Simulation summary

Se2S in P2_1/c, no. 14 / DFT-r2SCAN / density ρ: 3.60 g/cc / energy relative to competing phases: 42 meV atom⁻¹ / E_coh: 2.63 eV atom⁻¹
Al7ZnSc3Ge in Pmmm, no. 47 / DFT-r2SCAN / mean atomic volume: 16.9 A^3/atom
SiOS in I-43m, no. 217 / a learned potential, at 300 K with vibrations, on a structure that the potential relaxed and DFT didn't / MLIP atomic volume at 300 K with phonon contributions: 24.03 A^3/atom
Ac4GeS3 in I4/mmm, no. 139 / DFT-r2SCAN / density ρ: 7.40 g/cc / energy relative to competing phases: -5 meV atom⁻¹ / E_coh: 5.37 eV atom⁻¹ / DOS at EF: 0.36 per eV per atom